- Σ = 5 (210) symmetric tilt boundary about [001] in fcc copper decorated with substitutional aluminum, Al at one atom per 0.14 nm² of GB, loading along the GB normal at 0 K, no Poisson relaxation, 30-site bicrystal cell, narrowest dimension 3.6 Å, GB separation 12 Å, strain from clean bicrystal length L_0, σ > 0 in tension: RPBE (remark: not fully relaxed) normal stress at 24% strain 10.1 GPa
- SiH2(NEt2)2 adsorbed on bare β-Ga2O3(010), coverage 0.49 per nm², reacted: split into SiC8H21N2 (on Ga and O) and H (on Ga), 1 Si-H bond opened: RPBE-D3//r2SCAN+rVV10 (remark: not checked against measurements; the surface is metastable, as it has a lower form; other products may be lower) E_ads for reactive adsorption from the gas phase (negative if exothermic) -3.21 eV
- a free-standing (112) film of 8 cation layers cut from tetragonal (P42/nmc) Hf0.5Zr0.5O2, indexed on a 3.6 × 3.6 × 5.2 Å cell, Hf and Zr in alternate planes, with 1 × (O replaced by 2 Cl) on each face per 37 Å² cell: r2SCAN+rVV10 (remark: not checked against measurements; it may have no barrier to the lower form; only metastable) surface formation energy (mean of both faces, relative to the crystal and free HCl and H2O at 0 K) 0.70 J/m^2, E − E_ref (ref.: bulk monoclinic P21/c with isolated HCl and H2O at 0 K) 294.9 meV per cation, relative energy (vs. this slab's lowest-energy structure found) 44 meV per cation, absolute vacuum-level difference between the two surfaces 0.11 eV
- amorphous SiO2 slab bearing 4.1 OH per square nanometer of surface, band of the Hf-O stretch of OH bonded to Hf (the lower in wavenumber of 2 such; one mode per cell) at the reacting site before the step O-H* + O-Hf(OH)3* → (O)2Hf(OH)2* + H2O (earlier: HfCl4 binds at O-H and loses Cl as HCl, then H2O replaces the grafted group's Cl with OH, releasing HCl (three times)), lateral cell size 1.5 nm²: DFT (PBEsol) (remark: such values missed their lab check in r2SCAN+rVV10; one small patch, and a learned potential made the glass) harmonic frequency ω 567 cm-1
- short-circuited TiN(111)/Al0.67Sc0.33N(0001)/TiN(111) capacitor with a wurtzite film and Ti-terminated electrodes, 8 cation planes thick, ordered alloy with zigzag chains of the rarer cation, rock-salt TiN strained to fit the film, abrupt single-domain model, polarized from bottom to top, with one added H atom in the layer of cation plane 4 from the bottom, one per 55 Å², neutral cell: PBEsol with a finer k-mesh on r2SCAN+rVV10 geometries (remark: not checked against measurements; the electrode is strained by up to 5.6%) formation energy of the added H, relative to H2 at 0 K, uncorrected 1.15 eV
- amorphous In-Ga-Zn oxide (In:Ga:Zn = 1:3:2), O atom (bonded to 2 In, 1 Ga and 1 Zn; 3.12 Å from the defect) at interstitial H (charge -1; as H on metal; nearest metals Zn at 1.8 Å, In at 2.0 Å, Zn at 2.0 Å, Ga at 3.1 Å and Zn at 3.6 Å): LAK on r2SCAN geometries (remark: such values missed their lab check; a learned potential made the glass; usually not the lowest form at this charge; includes a lasting rearrangement of the glass) C_Q(¹⁷O) 2.42 MHz
- Sc(NH2)Cl2 + NH3 → Sc(NH2)2Cl + HCl (gas-phase protonolysis): collision-limit rate theory on ωB97M-V//ωB97X-D3(BJ) (remark: this method missed its lab check on rates; no saddle was found, and the real rate may be far lower; the pair may be trapped as a complex) upper limit to log10 of the reaction efficiency k/k_coll at 100 °C (high-pressure limit) -14.9, upper limit to log10 of the reaction efficiency k/k_coll at 200 °C (high-pressure limit) -11.7, upper limit to log10 of the reaction efficiency k/k_coll at 300 °C (high-pressure limit) -9.6, upper limit to log10 of the reaction efficiency k/k_coll at 400 °C (high-pressure limit) -8.1
- distorted cubic TaN(100), bare, with adsorbed SnCl4, coverage 0.65 per nm², reacted: split into SnCl2 (on Ta) and 2 × Cl (on Ta), 2 Sn-Cl bonds opened: r2SCAN+rVV10 (remark: this method missed its lab check; the thin slab distorts; the surface is metastable, as it has a lower form; other products may be lower) E_ads for reactive adsorption from the gas phase (negative if exothermic) -7.15 eV
- Hf(CH3)3Cl + Al(CH3)3 → Hf(CH3)4 + Al(CH3)2Cl (gas-phase ligand exchange): collision-limit rate theory on PBE0-D3(BJ)//ωB97X-D3(BJ) (remark: not checked against measurements; no saddle was found, and the real rate may be far lower) upper limit to log₁₀ k at 100 °C (high-pressure limit, k in cm³ molecule⁻¹ s⁻¹) -15.6, upper limit to log₁₀ k at 200 °C (high-pressure limit, k in cm³ molecule⁻¹ s⁻¹) -14.2, upper limit to log₁₀ k at 300 °C (high-pressure limit, k in cm³ molecule⁻¹ s⁻¹) -13.4, upper limit to log₁₀ k at 400 °C (high-pressure limit, k in cm³ molecule⁻¹ s⁻¹) -12.7
- clean m-HfO2(-111), Si atom (bonded to H and 3 C) of intact adsorbed SiHMe3, at a coverage of 0.76/nm²: HSE06 ΔSCF on r2SCAN+rVV10 geometries (remark: not checked against measurements) core-level Si 2p3/2 binding-energy shift (relative to Si bonded to H and 3 C in gaseous SiHMe3) 0.09 eV
- CH3OH* dissociation into CH3* and OH* on F-precovered Rh(111) (11.9 F/nm²), simulation cell of 1.01 nm² in the surface plane: rev-vdW-DF2 (remark: this method missed its lab check on clean surfaces' barriers) intrinsic activation energy of the surface step, from the adsorbed reactant 2.97 eV, E_a,rev (from separately adsorbed products) 1.81 eV, transition-state energy referenced to the vapour-phase reactant 1.54 eV, E_TS(covered) − E_TS(clean), both relative to the gas phase 0.36 eV
- Ir_Si defect 2.3 Å beneath the Mo/Si-terminated tetragonal MoSi2(110) surface: rev-vdW-DF2 Ir z-coordinate relative to the top atoms of the clean slab (positive towards vacuum) -2.15 Å, off-site relaxation distance of iridium 0.21 Å, d_min(Ir–Si) 2.52 Å, d_min(Ir–Mo) 2.54 Å, net Bader charge of Ir -1.01 e, maximal displacement magnitude among host atoms 0.11 Å
- cassiterite (SnO2), point defect Hg_Sn, charge 0, spin 1, about D2h symmetry, nucleus: O with 3 Sn at 2.06 to 2.07 Å, 4.68 Å from the atom with the most spin, mean of 2 alike: r2SCAN on HSE06 geometries (remark: in a test radical the isotropic part was over 25% off the all-electron value) isotropic part of the ¹⁷O hyperfine tensor -6.04 MHz, ¹⁷O anisotropic HFCC A_aniso (A∥ = A_iso + 2A_aniso) -2.58 MHz
- wurtzite GaN with Li on 8.33% of the cation sites and Hf on 16.7% of the cation sites, stress-free, one quasi-random Ga36Hf8Li4N48 cell, lowest unconstrained path found for polarization reversal in 48 formula units: DFT (r2SCAN) (remark: not checked against measurements) energy barrier to polarisation reversal, ΔE_b 77.1 meV per formula unit
- ZnS [F-43m], in shear on (111) along [11-2], other stresses relaxed: DFT (r2SCAN) elastic strain energy per atom at a shear strain of 42% 183.5 meV/atom, elastic strain energy per atom at a shear strain of 45.5% 208.0 meV/atom, elastic strain energy per atom at a shear strain of 49% 232.8 meV/atom, elastic strain energy per atom at a shear strain of 52.5% 257.4 meV/atom, elastic strain energy per atom at a shear strain of 56% 281.3 meV/atom, elastic strain energy per atom at a shear strain of 59.5% 303.1 meV/atom
- O interstitial at SiO2/4H-SiC interfaces on the two polar faces, 4.6 Å inside 4H-SiC at interface 1 with SiO2 (Si face, (0001)), bonds to 1 C plus 1 Si in the 0 charge state and to 3 Si in the -2 charge state: HISS (remark: one site in one model; one charge is only metastable; a charge may be bound only by the small cell; the same calculation in HSE06 missed its lab check) Fermi level above the 4H-SiC VBM at which charge states 0 and -1 have equal formation energy 3.97 eV
- the gas-phase reaction Ru(C2H5)Cp(CO)2 + Si(OH)(OSiH3)3 → Ru(OSi(OSiH3)3)Cp(CO)2 + C2H6, second reactant: a molecular model of a lone silanol; surface modeled: silica: ωB97X-D3(BJ) Ru-O bond length in the first product (bond formed by the reaction) 2.06 Å, Mayer bond order between the newly bonded Ru and O atoms in the first product 0.58, partial atomic charge (Hirshfeld) on Ru in product 1 0.40 e, H-C distance (new bond, second product) 1.10 Å, Mayer bond order (MBO) of the newly formed H–C bond in the second product 0.98
- elementary step CoH(PF3)4* → Co(PF3)4* + H* on the Si termination of CoSi2(111) at 4.7 nm⁻² I precoverage, simulation cell of 1.49 nm² in the surface plane: rev-vdW-DF2 TS Co···H distance (bond cleavage) 1.99 Å, magnitude of the imaginary frequency at the transition state in the rigid-slab approximation 713 cm-1, net charge on the adsorbate at the saddle point (Bader partitioning) -0.64 e, ZPE correction to the forward barrier -0.13 eV
- bixbyite In2O3 [Ia-3], Si_In-Mg_In complex, charge +1, spin 1/2, on the In site with 6 O at a mean 2.18 Å and the In site with 6 O at a mean 2.19 Å, about C1 symmetry, nucleus: O with 1 Mg at 2.13 Å and 2 In at 2.13 to 2.24 Å, with the most spin: hybrid DFT (HSE06) (remark: a lower, rearranged state exists) isotropic part of the ¹⁷O hyperfine tensor -49.2 MHz, ¹⁷O anisotropic HFCC A_aniso (A∥ = A_iso + 2A_aniso) -128 MHz, oxygen-17 quadrupole coupling constant (QCC) -13.7 MHz, EFG asymmetry (V_xx − V_yy)/V_zz 0.17, spin density integrated over the atom's Voronoi cell 0.866 electrons, s contribution to the site's PAW-sphere spin magnetisation 0.013 electrons
- V2AlC [P6_3/mmc], point defect Ag_Al: optB86b-vdW on r2SCAN geometries (remark: not checked against measurements) solution energy of Ag relative to bulk Ag and bulk Al 1.22 eV
- MoCl4* → MoCl3* + Cl* on Mo(321) precovered with 5.4 Si/nm², simulation cell of 1.11 nm² in the surface plane: RPBE//rev-vdW-DF2 (remark: the top lies below the separated reactants or products) transition-state energy referenced to the vapour-phase reactant -1.89 eV, E_TS(covered) − E_TS(clean), both relative to the gas phase 1.84 eV
- β-Si3N4(0001) covered with NH2 (6.0 nm⁻²) and NH (6.0 nm⁻²), band of the symmetric N-H stretch of weakly hydrogen-bonded NH2 bonded to Si (one mode per cell) at the reacting site after the step Ru(chd)(CO)3 → Ru(chd)(CO)2* + CO (chd = 1,3-cyclohexadiene), lateral cell size 1.5 nm²: r2SCAN+rVV10 (remark: such values missed their lab check in r2SCAN+rVV10; the product may have lower forms) harmonic frequency ω 3522 cm-1, harmonic freq. (deuterated, H → D) 2546 cm-1
- TS1 of aqueous Si-N scission by H2F3⁻ (silicon nitride modeled as the cluster Si(NHSiH3)(NH2)2-NHSiH3), 3 further explicit waters, etchant at 1 mol/L, associative path; at this point: Si-F forms: ωB97M-V/SMD//B3LYP-D4 Si(central)–N(leaving) Wiberg index 0.81, intrinsic atomic orbital (IAO) charge on the Si center 1.76 e, partial charge on the leaving nitrogen from intrinsic atomic orbital analysis -1.19 e, Si-F Wiberg bond order (forming bond) 0.06
- a-In-Ga-O (cation ratio In:Ga = 3:1), O atom (bonded to 4 In; 3.57 Å from the defect) at interstitial H (charge -1; as a hydroxyl; nearest metals In at 2.5 Å, In at 2.5 Å, In at 2.6 Å, In at 2.8 Å and In at 3.2 Å): DFT (r2SCAN) (remark: not checked against measurements; a learned potential made the glass; metals trap two of the electrons, and in HSE06 such forms are almost never as stable as charge +1; includes a lasting rearrangement of the glass; without the cell's charged background, about 0.2 eV higher per unit of positive charge; with the core hole its sign may differ) initial-state O 1s core-level shift (CLS) from the mean O binding energy in the defect-free film -0.09 eV, initial-state O 1s core-level binding energy shift relative to the same atom in the defect-free structure 0.03 eV